Calculated properties

formula, symmetry, theory, volume [Å³/atom]
Al2PAs, R-3m, MACE-MPA-0 (machine-learned potential), 17.2
CoMo, Pm-3m, optB88-vdW, 13.4